K2BaS2O8 in No. 166 / a learned potential, harmonic, on a structure that the potential relaxed and DFT didn't / lowest Γ-point optical phonon frequency from a machine-learned potential (negative if imaginary) 64 cm^-1 / ω_max(Γ) (MLIP, no LO-TO splitting) 1155 cm^-1 / minimum phonon frequency over cell-doubling q-points with a machine-learned interatomic potential (negative values denote imaginary frequencies) 45 cm^-1 / largest imaginary phonon frequency from a machine-learning potential (given as negative, 0 if none) 0 cm^-1 / highest phonon wavenumber calculated with a machine-learning force field 1212 cm^-1 / average phonon frequency from a machine-learning interatomic potential 445 cm^-1
Ti3Ta2Mo2Zn in No. 123 / PET-MAD, harmonic, on a structure that the potential relaxed and DFT didn't / lowest Γ-point optical phonon frequency from a machine-learned potential (negative if imaginary) 66 cm^-1 / ω_max(Γ) (MLIP, no LO-TO splitting) 257 cm^-1 / minimum phonon frequency over cell-doubling q-points with a machine-learned interatomic potential (negative values denote imaginary frequencies) 30 cm^-1 / largest imaginary phonon frequency from a machine-learning potential (given as negative, 0 if none) 0 cm^-1 / highest phonon wavenumber calculated with a machine-learning force field 263 cm^-1 / average phonon frequency from a machine-learning interatomic potential 168 cm^-1